Computed values

Within DFT (r2SCAN), BiInTi6 (Amm2) is found to have a Fermi-level density of states of 0.74 per eV per atom.

Ir3Cr2V (Cmmm) was studied in DFT (r2SCAN), where its lightness (L*) equals 84, its a* (CIELAB colour) equals 0.00, its b* equals 0.00 and its metric chroma C*ab equals 0.00.

PrCsS2 (R-3m) was studied in r2SCAN+rVV10 shifted to the HSE06 gap, where its RI at 589 nm (polarization ⊥ c) equals 2.31 and its refractive index for 589 nm light polarised parallel to the c-axis equals 2.22.

Within DFT (r2SCAN), Zn4CuLa (P-6m2) is found to have a lightness (L*) of 81, an a* (CIELAB colour) of -3, a b* of -4 and a metric chroma C*ab of 5.